DFT results

With RPBE-D3//r2SCAN+rVV10, we obtain for N2H4 adsorbed on bare Si(100), with buckled dimers (p(2×2)) (coverage 0.85 per nm², reacted: split into 2 × NH2 (on Si), 1 N-N bond opened) (remark: the same calculation in r2SCAN+rVV10 missed its lab check; other products may be lower) a reactive adsorption energy from the gas (negative if exothermic) of -3.98 eV.
Calculations on the reaction N-H* + SiH(NMe2)3 → N-Si(NMe2)3* + H2 (first ligand exchange) on beta-Si3N4 (0001) surface, 6.0 NH2/nm² + 6.0 NH/nm² (slab model with a 1.50 nm² lateral cell) with ωB97M-V//r2SCAN+rVV10 (remark: not checked against measurements) yield an adsorption energy before reaction (negative if bound) of -0.69 eV, a reaction energy (from the separated reactants to the separated products) of -0.78 eV and a reaction energy (from the separated reactants to the adsorbed products, before desorption) of -0.27 eV.
With r2SCAN+rVV10, we obtain for Ta(NMe2)5 adsorbed on W(110), with half a layer of O in threefold hollows (2×1) (non-dissociative adsorption, θ = 0.88 nm⁻²) a shortest bond from adsorbate H to surface W of 2.21 Å, a largest change in C-H bond length on adsorption of 0.057 Å, a largest change in Ta-N bond length on adsorption of 0.052 Å and a largest change in C-N bond length on adsorption of -0.030 Å.
Calculations on the reaction Hf(NMe2)2* + F* + HNMe2(g) → Hf(NMe2)3* + HF(g) at a top Hf atom (originally bonded to 5 F and 1 O) on a-HfO2 surface, F surface density 6.7 nm⁻² (periodic surface cell, 1.19 nm² in area) with r2SCAN+rVV10 (remark: not checked against measurements; one patch of a glass that a learned potential made; the surface is metastable, as it has a lower form) yield a reaction energy of the ligand's uptake of 1.36 eV.